DFT results

Li2PtAl2 in R-3m | r²SCAN | shear modulus G 60 GPa | tensile modulus 146 GPa
NaYMnWO6 in #2 | r²SCAN | shear modulus G 69 GPa | tensile modulus 178 GPa
BaLaSiO3N in #62 | r²SCAN | shear modulus G 32.9 GPa | tensile modulus 88.9 GPa
Sr3GeTe in #62 | r2SCAN+rVV10 | shear modulus G 11 GPa | tensile modulus 29 GPa
hafnium aluminum nitride (Hf3AlN) in #63 | r²SCAN | shear modulus G 107 GPa | tensile modulus 264 GPa; vs measured: Hf3AlN (phase not stated): shear modulus 100 GPa (ceramic), Young's modulus 246 GPa (ceramic)
nickel silicide (Ni7Si) in #212 | r²SCAN | shear modulus G 89 GPa | tensile modulus 235 GPa
cadmium zinc telluride (CdZn3Te4) in #215 | r2SCAN+rVV10 | shear modulus G 21 GPa | tensile modulus 55 GPa
scandium platinum silicide (ScPt5Si) in #123 | GGA-PBEsol | shear modulus G 97 GPa | tensile modulus 254 GPa
barium calcium gallium nitride (Ba2CaGa2N4) in #52 | r2SCAN+rVV10 | shear modulus G 35 GPa | tensile modulus 92 GPa
CsRb2VSe3S in #36 | r2SCAN+rVV10 | shear modulus G 8 GPa | tensile modulus 20 GPa
iron niobium oxide (FeNbO4) in #12 | r2SCAN+U | shear modulus G 61 GPa | tensile modulus 165 GPa
aluminum chromium selenide (Al2CrSe4) in #12 | r2SCAN+rVV10 | shear modulus G 19 GPa | tensile modulus 49 GPa
scandium titanium tantalum carbide (Sc3TiTa4C8) in #166 | r²SCAN | shear modulus G 202 GPa | tensile modulus 481 GPa
Zn2InAsSe2 in Imm2 | r2SCAN+rVV10 | shear modulus G 28 GPa | tensile modulus 74 GPa
radium zinc arsenide (RaZn2As2) in #139 | r2SCAN+rVV10 | shear modulus G 32 GPa | tensile modulus 81 GPa
nickel aluminum silicide (Ni17Al12Si20) in #217 | r²SCAN | shear modulus G 81 GPa | tensile modulus 208 GPa
LiCuCdGeSe2S2 in Pmn21 | r2SCAN+rVV10 | shear modulus G 19 GPa | tensile modulus 51 GPa
osmium beryllium silicide (OsBeSi) in #151 | r²SCAN | shear modulus G 176 GPa | tensile modulus 431 GPa
calcium titanium oxide (Ca6TiO8) in #225 | r²SCAN | shear modulus G 78 GPa | tensile modulus 190 GPa
cesium thallium tungsten sulfide (Cs3TlW2S8) in #7 | r2SCAN+rVV10 | shear modulus G 9 GPa | tensile modulus 22 GPa
Ti8CN2 in #12 | r²SCAN | shear modulus G 96 GPa | tensile modulus 241 GPa
In4GaAs5 in I-4 | r2SCAN+rVV10 | shear modulus G 32 GPa | tensile modulus 81 GPa
Pa2CCl in #166 | r2SCAN+rVV10 | shear modulus G 72 GPa | tensile modulus 178 GPa
rubidium lithium scandium oxide (RbLi2Sc3O6) in #164 | r2SCAN+rVV10 | shear modulus G 70 GPa | tensile modulus 174 GPa